Q: What does PBEsol give for CsYHgBr6 (P312) (at 3 GPa) (remark: without LO-TO splitting)?
A: The highest-frequency Γ mode without LO–TO splitting is 216 cm^-1.